Within r²SCAN ΔSCF on r²SCAN+rVV10 geometries, a C atom (in C4H13N2Si; bonded to 3 H and N; one of 4 alike) of the adsorbed product of the step O-H* + SiH(NMe2)3 → O-SiH(NMe2)2* + HNMe2 on α-cristobalite SiO2(101) with 4.9 single silanols per nm² (coverage 0.61 per nm²) (remark: not checked against measurements; the product may have lower forms) is found to have a C 1s binding energy shift with respect to C bound to 3 H and one N in gaseous tris(dimethylamino)silane of 0.10 eV, a C 1s core-electron binding-energy shift excluding final-state relaxation, relative to C coordinated by 3 H and N in gas-phase SiH(NMe₂)₃ of 0.75 eV and a final-state (screening) part of the C 1s shift (relative to C bonded to 3 H and N in gaseous SiH(NMe2)3) of -0.65 eV.
A C atom (in C2H5N; bonded to 3 H and N) of reacted Ta(NMe2)5 (split into C8H24N4Ta (on Al and Ru), C2H5N (on Al and Ru) and H (on Ru)) on bare RuAl(110) surface (adsorption density 1.00 nm⁻²) was studied in PBEsol ΔSCF on r²SCAN+rVV10 geometries (remark: not checked against measurements; other products may be lower), where its C 1s binding energy shift relative to C bonded to 3 H and N in gas-phase Ta(NMe2)5, with the work function of the adsorbate-free surface added equals -0.06 eV.
Within r²SCAN ΔSCF on r²SCAN+rVV10 geometries, a C atom (bonded to 3 H and C) of intact adsorbed EtSH on bare Ru(0001) (coverage 0.99 per nm²) (remark: not checked against measurements; at best metastable, as a reacted form is lower) is found to have a core-level C 1s binding-energy shift (relative to C bonded to 3 H and C in gaseous EtSH, after adding the adsorbate-free surface's work function) of -0.68 eV, an initial-state part of the C 1s shift (relative to C bonded to 3 H and C in gaseous EtSH, after adding the adsorbate-free surface's work function) of 1.30 eV and a final-state (screening) part of the C 1s shift (relative to C bonded to 3 H and C in gaseous EtSH, after adding the adsorbate-free surface's work function) of -1.98 eV.
A C atom (in C6H15O3Si; bonded to 3 H and C; one of 3 alike) of the adsorbed product of the step O-H* + Si(OEt)4 → O-Si(OEt)3* + EtOH on hydroxylated α-Al2O3(0001) (15.3 bridging OH/nm²) (adsorption density 0.73 nm⁻²) was studied in r²SCAN ΔSCF on r²SCAN+rVV10 geometries (remark: not checked against measurements; the product may have lower forms), where its core-level C 1s binding-energy shift (relative to C bonded to 3 H and C in gaseous Si(OEt)4) equals -0.55 eV, its initial-state part of the C 1s shift (relative to C bonded to 3 H and C in gaseous Si(OEt)4) equals 0.16 eV and its final-state (screening) part of the C 1s shift (relative to C bonded to 3 H and C in gaseous Si(OEt)4) equals -0.71 eV.